With AM05, we obtain for a Bi substitutional on Te (Bi_{Te}) in FrKAg₂Te₂ (space group P3̄m1, No. 164) (1 in every 8 substituted) (remark: doubtful) a M_tot per cell of 0.428 Bohr magnetons and a maximum site-projected spin moment of 0.085 Bohr magnetons.

Calculations on a neutral Ni vacancy (site 2 of 3) in Fe4PtNi3 (space group Pmma) (32-atom cell, from the pure elements) with GGA-PBEsol yield an energy of formation of 2.3 eV.

Calculations on an Al substitutional on W (Al_{W}) in beta-WP₂ (dopant: Al, 8.33%) with HSE yield a DOS within ~0.4 eV of EF of 0.139 states/eV per atom.

With r²SCAN-L, we obtain for a neutral Hg-on-Zn antisite defect (Hg_{Zn}) (site 3 of 3) in CdHg₃Zn₃Te₇ (space group R3m, No. 160) (pure-element reservoirs, 42-atom supercell) (remark: doubtful: it includes the strain energy of another functional's geometry) an energy of formation of 0.8 eV.

Calculations on ordered NaCl₀.₈Br₀.₂ (space group C2/m, No. 12) with r²SCAN+D3(BJ) (remark: doubtful: it includes the strain energy of another functional's geometry) yield an E_f of -2.1 eV/atom.

With PET-OMAD-S (machine-learned potential), we obtain for La₈Al₂Ge (space group C2/m, No. 12) a bulk elastic modulus of 41 GPa.

With r²SCAN, we obtain for a Zn substitutional on Pt (Zn_{Pt}) in Pt₂Al₃ (space group P3̄m1, No. 164) (dopant: Zn, 5.56%) a DOS within ~0.4 eV of EF of 0.164 states/eV per atom.

Calculations on a neutral Ti-on-Ni antisite defect (Ti_{Ni}) in TiNiGe (space group P4/nmm, No. 129) (pure-element reservoirs, 24-atom supercell) with GGA-PBEsol yield an energy of formation of 0.8 eV.

With DFT-LDA, we obtain for a Zn substitutional on Ag (Zn_{Ag}) (site 1 of 2) in Ag₂HgBr₂I₂ (space group C2, No. 5) (1 in every 10 substituted) a substitution energy E_sub of -0.1 eV.

With GGA-PBEsol, we obtain for Pd3PtIn4 (space group Im-3m) a V/N of 17 A^3/atom.

With r²SCANh, we obtain for MgAs2P2 (space group P21/c) a theoretical electronic band gap of 0.9 eV.

With r²SCAN, we obtain for NiPd₅Sn₈ (space group P1, No. 1) a ρ of 9.073 g cm⁻³, an average distance from each atom to its closest neighbor of 2.692 angstrom, a cell length a of 6.684 angstrom, a unit-cell parameter b of 6.883 angstrom, a lattice parameter c of 6.887 angstrom and a Ni–neighbour distance averaged over the 8 closest atoms of 2.724 angstrom.